First-principles data

When Rb2Zn5As4 [Cmcm] is calculated with r2SCAN meta-GGA, the electron effective mass along a is 0.14 m_e, the electron m* (∥ c) is 0.15 m_e and the electron effective mass along b is 0.22 m_e.
When FrRb2PdF5 [P4/mbm] is calculated with r2SCAN meta-GGA, the electron m* (∥ c) is 18 m_e.
When La2Ru2In [Immm] is calculated with r2SCAN meta-GGA, the position of the reflectivity dip is 560 nm and the R at the reflectance dip is 53 %.
We ran r2SCAN meta-GGA on Ca3Dy2UN6 [C2/m] and found that its electron band mass is 4.00 m_e.
When MgRuZn4 [Immm] is calculated with r2SCAN meta-GGA, the heat of formation is -0.16 eV atom⁻¹.
When CrMnP2 [Pmn21] is calculated with r2SCAN meta-GGA, the volume is 13.9 A^3/atom.
We ran HSE06 hybrid DFT on H2O [Cmc21] and found that its computed direct gap E_g^dir is 7.59 eV and its computed E_g^SOC is 7.39 eV. In the lab, H2O (ice, P63/mmc) shows an optical gap of 7.4 eV (ultraviolet absorption edge).
We ran r2SCAN meta-GGA on K2GeF6 [P-3m1] and found that its 2p orbital population per F atom (occupied states) is 5.6 and its occupied F 2p band centre relative to the VBM is -1.32 eV.
When CsSrInBr6 [P312] is calculated with r2SCAN+rVV10, the principal EFG component V_zz at the Cs site is -3.10 ×10²¹ V/m², the η_Q(Cs) is 0.00, the magnitude of the Cs quadrupole coupling constant is 0.257 MHz, the Cs NQR frequency ν_NQR (highest line) is 0.055 MHz, the principal EFG component V_zz at the Sr site is 2.34 ×10²¹ V/m² and the η_Q(Sr) is 0.00.
When KHgBrF2 [P21/m] is calculated with HSE06 hybrid DFT, the computed E_gap is 3.70 eV.
We ran r2SCAN+rVV10 shifted to the HSE06 gap on CsKTe [P4/nmm] and found that its threshold energy for direct absorption of 1 per micrometer is 3.03 eV, its computed blueshift of the absorption onset from the bandgap is 0.18 eV, its threshold energy for direct absorption of 10 per micrometer is 3.61 eV, its α at 589 nm (direct transitions only) is 0.00 per μm and its ideal PCE at 0.5 μm absorber thickness (direct transitions only) is 4.0 %.
When Ag2ZnGa8 [C2/m] is calculated with r2SCAN meta-GGA, the Re ε_r at 633 nm wavelength is -20 and the dielectric loss factor ε″ at 633 nm wavelength is 31.
When HfNi5Pt6 [Cmmm] is calculated with r2SCAN meta-GGA, the magnetisation μ_0M is 0.36 T and the Fermi-level spin polarization is -62 %.
We ran r2SCAN+U on high-temperature clinopyroxene LiCrSi2O6 and found that its magnitude of the Cr quadrupole coupling constant is 4.14 MHz, its Cr NQR frequency ν_NQR (highest line) is 2.10 MHz, its principal EFG component V_zz at the Si site is -2.52 ×10²¹ V/m² and its η_Q(Si) is 0.39.
We ran r2SCAN meta-GGA on TiIrSi [P-62m] and found that its position of the reflectivity dip is 450 nm and its R at the reflectance dip is 45 %.
When Ca2GaGeP [P21/m] is calculated with r2SCAN with spin–orbit coupling, the spin-orbit-induced spin splitting in the valence band is 0.00 meV, the valence-band spin-splitting coefficient α is 0.00 eV Å, the conduction-band spin splitting is 0.00 meV and the spin-splitting coefficient α for conduction electrons is 0.00 eV Å.